Relaxed structures from a DFT study of an adlayer of HfCp on Si-terminated HfSi(210) (axes b < c < a)

They can include metastable forms and reference structures, such as a clean host or a free molecule. Learned potentials proposed many of the starting structures, and made any amorphous part.

A slab (C50H50Hf58Si48), relaxed in rev-vdW-DF2 with the first 40 atoms held:
206
Lattice="14.6273 0 0 -0.3528 14.6231 0 0 0 25" pbc="T T F"
Si 0.354 1.42 6
Si 6.852 2.216 6
Si 11.236 5.076 6
Si 3.107 5.872 6
Si 7.491 8.732 6
Si 13.99 9.527 6
Si 3.746 12.387 6
Si 10.244 13.183 6
Hf 12.425 0.544 6.156
Hf 2.293 3.295 6.156
Hf 8.68 4.2 6.156
Hf 13.176 6.951 6.156
Hf 4.935 7.856 6.156
Hf 9.431 10.607 6.156
Hf 1.19 11.512 6.156
Hf 5.686 14.262 6.156
Hf 9.094 0.878 6.669
Hf 13.59 3.629 6.669
Hf 5.349 4.534 6.669
Hf 9.845 7.285 6.669
Hf 1.604 8.19 6.669
Hf 6.1 10.94 6.669
Hf 12.486 11.846 6.669
Hf 2.355 14.596 6.669
Si 4.535 1.957 6.825
Si 11.034 2.753 6.825
Si 0.79 5.613 6.825
Si 7.289 6.409 6.825
Si 11.673 9.269 6.825
Si 3.543 10.065 6.825
Si 7.928 12.925 6.825
Si -0.201 13.721 6.825
Si 4.901 0.217 8.543
Si 9.285 3.077 8.543
Si 1.156 3.873 8.543
Si 5.54 6.732 8.543
Si 12.038 7.528 8.543
Si 1.795 10.388 8.543
Si 8.293 11.184 8.543
Si 12.677 14.044 8.543
Hf 0.369 1.281 8.728
Hf 6.711 2.239 8.699
Hf 11.212 4.95 8.749
Hf 7.506 8.593 8.728
Hf 13.848 9.55 8.699
Hf 3.722 12.261 8.749
Hf 2.981 5.835 8.795
Hf 10.118 13.147 8.795
Hf 14.267 6.212 9.173
Hf 6.777 13.524 9.173
Si 9.102 0.768 9.332
Hf 11.664 1.63 9.258
Hf 3.403 2.563 9.299
Si 13.487 3.619 9.341
Hf 7.921 5.296 9.28
Si 1.612 8.079 9.332
Hf 4.174 8.942 9.258
Hf 10.541 9.874 9.299
Si 5.997 10.931 9.341
Hf 0.431 12.607 9.28
Si 5.317 4.455 9.368
Si 9.76 7.268 9.388
Si 12.455 11.766 9.367
Si 2.27 14.58 9.388
Si 7.361 1.113 10.986
Si -0.129 8.424 10.986
Si 13.8 1.876 11.065
Si 6.31 9.188 11.065
Hf 4.817 0.241 11.159
Hf 9.297 2.954 11.223
Hf 5.541 6.626 11.192
Hf 11.955 7.552 11.159
Hf 1.807 10.265 11.223
Hf 12.678 13.937 11.193
Hf 1.021 3.861 11.299
Si 10.106 5.587 11.285
Hf 8.158 11.173 11.298
Si 2.616 12.899 11.286
Si 3.643 4.695 11.415
Si 10.78 12.006 11.415
Hf 6.055 3.307 11.622
Hf 13.192 10.618 11.622
Hf 12.389 4.224 11.704
Hf 2.218 6.964 11.684
Hf 4.899 11.536 11.704
Hf 9.355 14.275 11.683
Hf 1.463 0.665 11.76
Si 14.232 6.21 11.847
Hf 8.6 7.976 11.76
Si 6.742 13.521 11.847
Si 7.824 5.297 12.106
Si 0.334 12.608 12.106
Si 11.554 1.613 12.187
Si 3.546 2.355 12.153
Si 4.064 8.924 12.187
Si 10.683 9.667 12.153
H 11.058 4.63 13.543
H 3.569 11.944 13.545
Hf 7.666 1.171 13.566
Hf 0.176 8.482 13.566
Hf 14.084 2.112 13.675
H 9.254 3.368 13.685
Hf 6.594 9.424 13.674
H 1.764 10.676 13.686
H 6.129 6.598 13.947
H 13.267 13.908 13.947
H 6.57 3.686 14.006
H 9.015 7.19 13.959
H 13.708 10.998 14.006
H 1.525 14.501 13.96
Hf 2.16 3.547 14.138
Hf 9.298 10.859 14.137
Hf 14.241 5.191 14.173
H 3.22 6.558 14.244
Hf 6.752 12.503 14.173
H 10.353 13.873 14.244
C 0.938 0.433 14.251
C 11.794 4.921 14.328
H 11.701 7.172 14.265
C 8.075 7.746 14.251
C 4.305 12.235 14.33
H 4.213 14.486 14.267
C 8.717 3.091 14.62
C 1.227 10.402 14.621
C 6.807 7.006 14.724
C 13.944 14.316 14.724
C 7.223 3.275 14.811
C 12.04 6.262 14.767
C 14.361 10.586 14.811
C 4.552 13.576 14.768
C 3.054 5.722 14.93
C 10.191 13.036 14.929
H 5.069 4.763 15.062
H 12.207 12.079 15.055
C 1.144 1.617 15.184
C 8.282 8.929 15.183
H 12.182 2.952 15.338
C 12.391 4.023 15.287
Hf 8.333 5.309 15.255
H 4.693 10.267 15.34
C 4.902 11.337 15.289
Hf 0.844 12.619 15.255
C 9.091 1.907 15.394
C 4.026 4.793 15.368
C 1.6 9.216 15.395
C 11.165 12.107 15.363
H 10.107 1.537 15.518
H 2.615 8.845 15.521
H 2.165 1.702 15.629
C 6.794 2.132 15.619
C 1.799 5.418 15.574
H 0.992 6.192 15.635
H 9.302 9.014 15.629
C 13.93 9.443 15.618
C 8.938 12.728 15.575
H 8.13 13.501 15.64
C 13.713 0.597 15.717
C 6.223 7.911 15.717
H 5.765 1.95 15.926
H 12.901 9.261 15.924
C 12.803 6.198 15.962
C 5.316 13.512 15.963
C 7.943 1.424 16.053
C 14.583 1.618 16.061
C 0.45 8.734 16.053
C 7.093 8.931 16.06
H 12.726 0.437 16.157
H 5.236 7.751 16.157
C 3.414 3.945 16.336
C 13 4.828 16.295
C 10.557 11.258 16.332
C 5.513 12.142 16.296
C 2.07 4.349 16.503
C 9.212 11.659 16.502
H 13.117 7.046 16.562
H 5.631 14.36 16.562
H 7.946 0.606 16.772
H 14.396 2.353 16.842
H 0.452 7.916 16.772
H 6.907 9.667 16.841
H 3.914 3.146 16.882
H 11.06 10.459 16.876
H 10.745 6.229 17.044
H 3.257 13.541 17.042
H 10.099 3.607 17.171
H 1.346 3.89 17.172
H 13.529 4.466 17.175
C 9.751 5.823 17.194
H 2.613 10.918 17.171
H 8.491 11.198 17.172
H 6.043 11.78 17.175
C 2.263 13.134 17.193
C 9.414 4.442 17.276
C 1.926 11.753 17.275
H 1.357 0.341 17.398
C 8.565 6.573 17.395
H 8.493 7.653 17.398
C 1.077 13.883 17.395
C 8.014 4.353 17.517
C 0.527 11.662 17.518
H 7.444 3.435 17.616
C 7.489 5.668 17.576
H -0.042 10.745 17.617
C 0.001 12.977 17.577
H 6.445 5.932 17.729
H 13.585 13.241 17.731

A slab (C50H50Hf58Si48), relaxed in rev-vdW-DF2 with the first 40 atoms held:
206
Lattice="14.6273 0 0 -0.3528 14.6231 0 0 0 25" pbc="T T F"
Si 0.354 1.42 6
Si 6.852 2.216 6
Si 11.236 5.076 6
Si 3.107 5.872 6
Si 7.491 8.732 6
Si 13.99 9.527 6
Si 3.746 12.387 6
Si 10.244 13.183 6
Hf 12.425 0.544 6.156
Hf 2.293 3.295 6.156
Hf 8.68 4.2 6.156
Hf 13.176 6.951 6.156
Hf 4.935 7.856 6.156
Hf 9.431 10.607 6.156
Hf 1.19 11.512 6.156
Hf 5.686 14.262 6.156
Hf 9.094 0.878 6.669
Hf 13.59 3.629 6.669
Hf 5.349 4.534 6.669
Hf 9.845 7.285 6.669
Hf 1.604 8.19 6.669
Hf 6.1 10.94 6.669
Hf 12.486 11.846 6.669
Hf 2.355 14.596 6.669
Si 4.535 1.957 6.825
Si 11.034 2.753 6.825
Si 0.79 5.613 6.825
Si 7.289 6.409 6.825
Si 11.673 9.269 6.825
Si 3.543 10.065 6.825
Si 7.928 12.925 6.825
Si -0.201 13.721 6.825
Si 4.901 0.217 8.543
Si 9.285 3.077 8.543
Si 1.156 3.873 8.543
Si 5.54 6.732 8.543
Si 12.038 7.528 8.543
Si 1.795 10.388 8.543
Si 8.293 11.184 8.543
Si 12.677 14.044 8.543
Hf 0.362 1.278 8.722
Hf 6.714 2.241 8.695
Hf 2.973 5.861 8.726
Hf 7.499 8.595 8.735
Hf 13.853 9.548 8.707
Hf 3.726 12.258 8.745
Hf 11.207 4.948 8.765
Hf 10.112 13.154 8.799
Hf 14.276 6.21 9.188
Hf 6.784 13.537 9.174
Si 9.099 0.782 9.347
Hf 11.663 1.633 9.272
Hf 3.406 2.541 9.254
Si 13.487 3.62 9.345
Hf 7.929 5.298 9.29
Si 1.61 8.086 9.344
Hf 4.173 8.947 9.273
Hf 10.537 9.876 9.286
Si 6.001 10.936 9.345
Hf 0.428 12.595 9.268
Si 5.337 4.442 9.358
Si 9.757 7.267 9.388
Si 12.452 11.766 9.364
Si 2.259 14.566 9.367
Si 7.336 1.146 10.994
Si -0.13 8.44 11.015
Si 13.819 1.867 11.062
Si 3.598 4.682 11.078
Hf 11.952 7.558 11.149
Si 6.305 9.185 11.088
Hf 4.775 0.285 11.162
Hf 5.48 6.618 11.235
Hf 1.817 10.266 11.225
Hf 12.681 13.937 11.197
Hf 9.297 2.964 11.266
Hf 1.017 3.867 11.322
Si 10.117 5.595 11.33
Hf 8.151 11.195 11.289
Si 2.619 12.893 11.28
Si 10.774 12.022 11.402
Hf 13.176 10.622 11.626
Hf 1.459 0.605 11.702
Hf 5.977 3.317 11.677
Hf 12.428 4.246 11.722
Hf 2.248 6.941 11.674
Hf 4.904 11.552 11.698
Hf 9.338 14.287 11.706
Hf 8.597 7.985 11.761
Si 6.709 13.553 11.838
Si 14.233 6.23 11.871
Si 7.788 5.317 12.109
Si 10.672 9.675 12.114
Si 0.327 12.587 12.082
Si 11.58 1.624 12.191
Si 3.442 2.396 12.153
Si 4.077 8.95 12.215
Hf 7.652 1.173 13.568
H 11.373 4.719 13.596
Hf 0.284 8.407 13.598
H 1.818 10.76 13.644
H 3.632 11.969 13.6
Hf 14.041 2.075 13.672
H 9.395 3.594 13.692
Hf 3.079 4.633 13.656
Hf 6.63 9.524 13.695
H 13.302 13.851 13.794
H 9.071 7.292 13.937
H 1.506 14.525 13.876
H 6.165 6.721 14.049
H 13.725 10.86 13.986
H 6.607 3.721 14.107
Hf 0.029 5.146 14.146
Hf 9.383 10.963 14.09
C 8.125 7.863 14.22
Hf 6.816 12.586 14.175
H 10.424 13.964 14.191
C 0.926 0.412 14.264
C 12.256 4.935 14.257
H 4.203 14.514 14.337
H 12.099 7.177 14.393
C 4.374 12.27 14.372
C 8.8 3.073 14.466
C 1.296 10.408 14.558
C 13.899 14.298 14.617
C 7.363 3.306 14.821
C 12.484 6.241 14.806
C 6.89 7.129 14.788
C -0.198 10.557 14.806
C 4.584 13.613 14.822
C 10.268 13.124 14.876
H 12.292 12.173 14.979
Hf 8.427 5.426 15.095
C 8.395 9.049 15.133
H 12.485 2.923 15.228
C 12.87 3.956 15.15
H 3.855 7.139 15.172
Hf 0.829 12.602 15.218
C 1.078 1.437 15.3
H 10.303 1.594 15.266
C 9.278 1.957 15.254
C 1.747 9.245 15.315
C 5.038 11.377 15.294
C 11.254 12.201 15.3
H 1.99 2.008 15.42
H 2.783 8.935 15.41
H 4.822 10.306 15.366
C 13.56 0.607 15.534
C 3.578 6.147 15.516
H 9.442 9.119 15.524
C 9.025 12.813 15.54
H 5.53 5.051 15.598
H 8.213 13.583 15.608
C 7.025 2.207 15.712
C 4.444 5.035 15.679
C 14.088 9.416 15.662
C 2.243 5.703 15.763
H 1.369 6.365 15.815
C 6.365 8.059 15.795
H 12.593 0.395 15.99
C 8.197 1.474 16.021
C 14.523 1.517 16.048
C 3.645 3.897 16.01
C 13.209 6.087 16.013
C 0.647 8.746 16.047
H 13.084 9.206 16.031
C 5.375 13.562 16
H 6.037 2.043 16.137
C 2.295 4.325 16.107
C 7.259 9.08 16.065
H 4.011 2.894 16.218
C 13.445 4.711 16.24
H 5.429 7.907 16.332
C 10.663 11.353 16.279
C 5.642 12.197 16.303
H 1.455 3.728 16.445
H 10.794 6.867 16.536
C 9.319 11.75 16.467
H 10.822 4.152 16.612
H 5.679 14.415 16.601
H 8.26 0.667 16.749
H 13.512 6.894 16.674
C 9.968 6.222 16.814
H 0.71 7.961 16.798
H 7.119 9.827 16.844
H 11.174 10.554 16.814
H 14.345 2.211 16.868
C 9.988 4.796 16.874
H 2.394 0.155 17.123
H 13.959 4.306 17.109
H 3.405 12.448 17.068
H 8.613 11.29 17.152
H 6.205 11.844 17.166
C 2.335 12.56 17.21
C 1.615 13.784 17.231
C 8.721 4.366 17.345
C 8.691 6.65 17.256
H 8.365 7.677 17.347
H 1.665 10.451 17.423
C 1.416 11.505 17.402
C 0.239 13.473 17.431
H 8.414 3.336 17.482
C 0.114 12.061 17.516
H 14.053 14.182 17.517
C 7.908 5.506 17.553
H 13.817 11.507 17.659
H 6.874 5.506 17.893

A slab (C50H50Hf58Si48), relaxed in rev-vdW-DF2 with the first 40 atoms held:
206
Lattice="14.6273 0 0 -0.3528 14.6231 0 0 0 25" pbc="T T F"
Si 0.354 1.42 6
Si 6.852 2.216 6
Si 11.236 5.076 6
Si 3.107 5.872 6
Si 7.491 8.732 6
Si 13.99 9.527 6
Si 3.746 12.387 6
Si 10.244 13.183 6
Hf 12.425 0.544 6.156
Hf 2.293 3.295 6.156
Hf 8.68 4.2 6.156
Hf 13.176 6.951 6.156
Hf 4.935 7.856 6.156
Hf 9.431 10.607 6.156
Hf 1.19 11.512 6.156
Hf 5.686 14.262 6.156
Hf 9.094 0.878 6.669
Hf 13.59 3.629 6.669
Hf 5.349 4.534 6.669
Hf 9.845 7.285 6.669
Hf 1.604 8.19 6.669
Hf 6.1 10.94 6.669
Hf 12.486 11.846 6.669
Hf 2.355 14.596 6.669
Si 4.535 1.957 6.825
Si 11.034 2.753 6.825
Si 0.79 5.613 6.825
Si 7.289 6.409 6.825
Si 11.673 9.269 6.825
Si 3.543 10.065 6.825
Si 7.928 12.925 6.825
Si -0.201 13.721 6.825
Si 4.901 0.217 8.543
Si 9.285 3.077 8.543
Si 1.156 3.873 8.543
Si 5.54 6.732 8.543
Si 12.038 7.528 8.543
Si 1.795 10.388 8.543
Si 8.293 11.184 8.543
Si 12.677 14.044 8.543
Hf 0.361 1.278 8.722
Hf 6.714 2.241 8.696
Hf 2.973 5.861 8.725
Hf 7.499 8.595 8.735
Hf 13.853 9.547 8.707
Hf 3.726 12.258 8.744
Hf 11.207 4.948 8.765
Hf 10.111 13.154 8.799
Hf 14.276 6.21 9.187
Hf 6.783 13.537 9.175
Si 9.099 0.781 9.348
Hf 11.662 1.632 9.272
Hf 3.406 2.541 9.254
Si 13.487 3.619 9.345
Hf 7.928 5.298 9.291
Si 1.609 8.086 9.342
Hf 4.172 8.946 9.272
Hf 10.537 9.876 9.288
Si 6 10.936 9.344
Hf 0.428 12.595 9.267
Si 5.337 4.442 9.358
Si 9.757 7.267 9.389
Si 12.451 11.765 9.364
Si 2.259 14.566 9.366
Si 7.335 1.144 10.995
Si -0.13 8.439 11.016
Si 13.819 1.865 11.063
Si 3.597 4.681 11.078
Si 6.303 9.185 11.084
Hf 4.774 0.285 11.162
Hf 5.478 6.618 11.235
Hf 11.951 7.558 11.15
Hf 1.816 10.266 11.223
Hf 12.681 13.935 11.197
Hf 9.296 2.962 11.269
Hf 1.015 3.864 11.322
Si 10.116 5.594 11.331
Hf 8.149 11.194 11.287
Si 2.619 12.893 11.276
Si 10.772 12.02 11.403
Hf 13.176 10.621 11.626
Hf 1.459 0.603 11.701
Hf 5.976 3.317 11.676
Hf 12.426 4.243 11.722
Hf 2.247 6.939 11.671
Hf 4.902 11.551 11.696
Hf 9.335 14.285 11.706
Hf 8.595 7.986 11.762
Si 6.708 13.551 11.841
Si 14.232 6.227 11.871
Si 7.786 5.318 12.11
Si 10.671 9.675 12.12
Si 0.329 12.585 12.079
Si 11.579 1.62 12.191
Si 3.441 2.397 12.153
Si 4.074 8.949 12.215
Hf 7.646 1.175 13.57
H 11.369 4.693 13.593
Hf 0.286 8.396 13.598
H 1.822 10.737 13.645
H 3.611 12.011 13.605
Hf 14.039 2.064 13.674
H 9.397 3.599 13.692
Hf 3.074 4.636 13.656
Hf 6.622 9.524 13.69
H 13.309 13.842 13.794
H 9.061 7.294 13.94
H 1.512 14.524 13.874
H 6.156 6.721 14.047
H 13.726 10.887 13.968
H 6.606 3.704 14.103
Hf 0.023 5.138 14.146
Hf 9.37 10.965 14.091
C 8.114 7.866 14.222
Hf 6.795 12.586 14.182
H 10.41 13.965 14.192
C 0.931 0.407 14.264
C 12.252 4.916 14.252
H 4.212 14.549 14.344
H 12.082 7.157 14.387
C 4.34 12.302 14.392
C 8.802 3.071 14.46
C 1.289 10.406 14.561
C 13.907 14.289 14.616
C 7.367 3.31 14.827
C 12.468 6.224 14.803
C 6.878 7.133 14.787
C -0.209 10.56 14.787
C 4.58 13.643 14.831
C 10.254 13.126 14.876
H 12.277 12.174 14.982
C 12.87 3.941 15.147
Hf 8.416 5.429 15.091
C 8.382 9.051 15.135
C 9.283 1.956 15.246
H 12.486 2.908 15.229
H 3.851 7.138 15.177
Hf 0.837 12.595 15.226
C 1.077 1.436 15.297
H 10.308 1.592 15.252
C 1.719 9.24 15.329
C 4.99 11.404 15.315
C 11.239 12.203 15.303
H 1.988 2.01 15.417
H 2.753 8.927 15.444
H 4.779 10.332 15.379
C 13.569 0.589 15.543
C 3.573 6.146 15.52
H 9.427 9.121 15.53
C 9.009 12.814 15.54
H 5.524 5.046 15.596
C 14.055 9.418 15.633
H 8.197 13.584 15.606
C 7.034 2.209 15.72
C 4.437 5.033 15.68
C 2.237 5.705 15.768
H 1.365 6.368 15.823
C 6.348 8.065 15.79
H 12.6 0.375 15.993
C 8.207 1.473 16.02
C 3.637 3.895 16.007
C 13.192 6.075 16.011
C 0.608 8.753 16.049
H 13.045 9.215 15.987
C 5.374 13.584 16.007
C 14.526 1.503 16.054
C 2.288 4.325 16.107
C 7.242 9.086 16.062
H 6.049 2.047 16.152
H 4.002 2.89 16.211
C 13.439 4.701 16.238
H 5.412 7.914 16.325
C 10.647 11.357 16.282
C 5.614 12.214 16.316
H 1.447 3.729 16.445
H 10.749 6.928 16.522
C 9.303 11.753 16.468
H 10.855 4.214 16.586
H 5.694 14.432 16.604
H 8.274 0.666 16.748
H 13.487 6.884 16.672
C 9.944 6.257 16.805
H 0.657 7.97 16.803
H 7.1 9.834 16.84
H 11.158 10.557 16.819
H 14.344 2.195 16.875
C 10.005 4.832 16.857
H 13.953 4.3 17.109
H 3.388 12.717 17.12
H 2.115 0.235 17.229
H 8.597 11.292 17.153
H 6.173 11.855 17.178
C 2.31 12.694 17.243
C 8.755 4.363 17.336
C 8.657 6.646 17.259
C 1.452 13.82 17.297
H 8.302 7.662 17.357
H 1.889 10.511 17.374
C 1.519 11.529 17.377
H 8.48 3.324 17.468
C 0.158 11.929 17.493
C 0.118 13.348 17.453
H 13.854 13.958 17.537
C 7.911 5.477 17.554
H 13.932 11.266 17.608
H 6.88 5.445 17.901

A slab (C60H60Hf60Si48), relaxed in rev-vdW-DF2 with the first 40 atoms held:
228
Lattice="14.6273 0 0 -0.3528 14.6231 0 0 0 25" pbc="T T F"
Si 0.354 1.42 6
Si 6.852 2.216 6
Si 11.236 5.076 6
Si 3.107 5.872 6
Si 7.491 8.732 6
Si 13.99 9.527 6
Si 3.746 12.387 6
Si 10.244 13.183 6
Hf 12.425 0.544 6.156
Hf 2.293 3.295 6.156
Hf 8.68 4.2 6.156
Hf 13.176 6.951 6.156
Hf 4.935 7.856 6.156
Hf 9.431 10.607 6.156
Hf 1.19 11.512 6.156
Hf 5.686 14.262 6.156
Hf 9.094 0.878 6.669
Hf 13.59 3.629 6.669
Hf 5.349 4.534 6.669
Hf 9.845 7.285 6.669
Hf 1.604 8.19 6.669
Hf 6.1 10.94 6.669
Hf 12.486 11.846 6.669
Hf 2.355 14.596 6.669
Si 4.535 1.957 6.825
Si 11.034 2.753 6.825
Si 0.79 5.613 6.825
Si 7.289 6.409 6.825
Si 11.673 9.269 6.825
Si 3.543 10.065 6.825
Si 7.928 12.925 6.825
Si -0.201 13.721 6.825
Si 4.901 0.217 8.543
Si 9.285 3.077 8.543
Si 1.156 3.873 8.543
Si 5.54 6.732 8.543
Si 12.038 7.528 8.543
Si 1.795 10.388 8.543
Si 8.293 11.184 8.543
Si 12.677 14.044 8.543
Hf 0.346 1.279 8.746
Hf 6.718 2.215 8.743
Hf 2.977 5.875 8.738
Hf 7.491 8.599 8.722
Hf 13.86 9.526 8.746
Hf 3.735 12.259 8.741
Hf 10.124 13.169 8.749
Hf 11.228 4.943 8.759
Hf 3.387 2.544 9.204
Hf 7.912 5.278 9.217
Hf 14.284 6.211 9.184
Hf 10.526 9.859 9.223
Hf 6.783 13.525 9.198
Si 9.079 0.782 9.349
Hf 11.661 1.63 9.287
Hf 4.157 8.951 9.271
Hf 0.41 12.592 9.29
Si 13.496 3.592 9.359
Si 5.33 4.433 9.369
Si 9.746 7.247 9.411
Si 1.592 8.099 9.352
Si 5.991 10.929 9.357
Si 12.462 11.744 9.372
Si 2.249 14.565 9.373
Si 7.37 1.129 11.147
Si 3.617 4.79 11.137
Si 6.292 9.264 11.12
Hf 4.818 0.229 11.2
Si 13.83 1.921 11.235
Hf 9.31 2.953 11.241
Hf 1.076 3.886 11.171
Hf 5.525 6.659 11.19
Hf 12.008 7.524 11.186
Si -0.072 8.433 11.153
Hf 1.817 10.306 11.201
Hf 8.201 11.187 11.185
Si 10.772 12.043 11.23
Si 2.566 12.905 11.212
Hf 12.691 13.953 11.195
Si 10.123 5.596 11.339
Hf 1.447 0.56 11.741
Hf 12.365 4.222 11.72
Hf 2.233 7.035 11.725
Hf 13.063 10.598 11.732
Hf 9.434 14.303 11.677
Hf 5.921 3.32 11.771
Si 14.259 6.053 11.832
Hf 8.463 7.831 11.826
Hf 4.856 11.586 11.752
Si 3.333 2.388 11.879
Si 7.761 5.238 11.868
Si 10.402 9.599 11.879
Si 6.82 13.428 11.873
Si 11.608 1.636 12.201
Si 0.278 12.585 12.158
Si 4.084 9.012 12.261
H 1.397 4.469 12.996
H 12.555 8.29 12.992
H 6.704 8.715 13.182
H 0.208 1.72 13.413
H 7.899 10.989 13.492
H 3.363 12.365 13.451
H 5.135 0.252 13.623
H 11.233 4.603 13.626
H 3.006 7.057 13.72
Hf 7.918 0.636 13.753
H 6.585 3.569 13.785
Hf 3.271 4.25 13.765
Hf 14.378 7.666 13.841
H 13.7 10.507 13.767
H 10.467 13.949 13.764
H 5.103 6.229 13.858
Hf 10.452 11.166 13.925
Hf 10.829 7.859 13.963
H 12.085 12.966 14.011
C 5.526 3.992 14.068
C 1.974 7.32 14.133
C 7.323 8.935 14.084
C 12.65 10.826 14.102
C 4.244 12.682 14.05
H 9.758 1.927 14.228
Hf 14.423 4.647 14.159
C 12.189 4.794 14.175
Hf 6.462 12.345 14.229
C 9.54 14.367 14.227
Hf 3.175 1.331 14.264
C 0.906 1.748 14.276
Hf 7.642 5.65 14.43
H 2.188 9.536 14.407
C 4.388 14.129 14.423
C 7.657 10.304 14.504
C 5.325 5.412 14.593
C 8.273 7.922 14.605
H 9.807 3.641 14.719
C 12.412 6.229 14.669
H 2.051 11.342 14.679
C 12.434 12.178 14.727
H 13.258 0.072 14.771
C 1.798 8.608 14.803
Hf -0.135 13.297 14.792
C 1.438 3.017 14.853
C 9.962 1.09 14.972
C 1.308 6.327 15.04
Hf 5.402 9.674 15.008
C 11.993 9.82 15.01
C 8.643 13.489 15.035
C 4.879 3.096 15.087
C 1.063 0.65 15.207
H 1.712 5.29 15.17
H 12.503 8.835 15.213
H 8.776 12.397 15.151
H 5.343 2.111 15.274
C 12.494 3.822 15.334
C 8.894 10.175 15.344
C 4.554 11.872 15.29
C 9.216 4.182 15.445
H 7.672 7.307 15.407
C 9.277 8.705 15.393
Hf 12.194 1.535 15.489
C 1.508 11.695 15.547
H -0.251 10.326 15.621
H 3.74 11.194 15.622
H 7.383 2.918 15.664
C 5.132 14.119 15.67
H 11.466 3.464 15.753
C 4.48 5.273 15.79
C 7.935 3.81 15.944
H 10.502 5.954 15.927
C 11.642 11.936 15.934
C 8.916 0.95 16.031
C 9.553 5.436 16.041
C 12.952 6.056 15.971
C 0.266 11.193 16.002
C 1.22 8.387 16.089
C 11.493 10.579 16.145
H 5.882 0.381 16.169
C 1.866 2.608 16.158
C 4.413 3.946 16.158
C 5.108 12.851 16.247
H 2.69 13.472 16.207
C 8.18 14.255 16.153
C 1.764 1.222 16.328
C 13.208 4.714 16.296
C 0.983 7.034 16.27
H 8.825 10.663 16.33
C 1.815 12.846 16.318
H 4.067 6.087 16.374
H 9.538 8.3 16.387
H 5.947 6.94 16.5
H 13.19 6.893 16.63
H 11.259 12.708 16.591
H 8.653 1.719 16.744
C 7.495 4.814 16.845
H 3.414 7.914 16.762
C 5.665 7.937 16.814
H 1.024 9.15 16.838
H 2.203 3.295 16.928
C 8.496 5.806 16.908
C 4.344 8.447 16.934
H 7.531 13.863 16.936
H 10.991 10.136 17.003
H 4.022 3.59 17.106
C -0.181 12.007 17.067
H 2.109 0.698 17.217
H 13.716 4.392 17.201
H 0.592 6.571 17.171
H 7.651 8.893 17.163
C 6.569 8.96 17.17
H 5.421 12.646 17.266
C 0.772 13.026 17.26
H 13.109 13.979 17.313
H 6.549 4.822 17.378
C 4.443 9.788 17.388
H 10.4 14.16 17.423
C 11.472 0.34 17.55
C 12.886 0.255 17.485
H 8.449 6.71 17.511
C 5.82 10.104 17.521
H 3.605 10.45 17.602
H 13.533 11.858 17.635
C 13.414 1.559 17.701
H 14.464 1.835 17.674
C 11.131 1.686 17.839
H 6.25 11.036 17.868
H 10.136 2.089 17.992
C 12.324 2.421 17.959
H 0.703 13.811 18.007
H 12.366 3.478 18.189
